First-principles data

compound	space group	case	method	result
BiSbGe2O7	C2	-	hybrid DFT (HSE06)	formation energy -1.49 eV per atom
ordered Na0.8Li0.2I (010)	No. 71	thickness t = 12.7 Å	hybrid DFT (HSE06)	electron affinity 1.86 eV